First-principles data

Zn2PI in I-42d, #122, (102) surface
functional: r²SCAN
specific surface energy: 0.48 J m-2